B2GP-PLYP-D3(BJ)//ωB97X-D3(BJ) predicts that gaseous NF3 (name: nitrogen trifluoride) (remark: not checked against measurements) has an adiabatic ionization energy of 12.47 eV, an AEA (highly stretched anion) of 1.43 eV and a vertical detachment energy (VDE) of the highly stretched anion of 3.62 eV.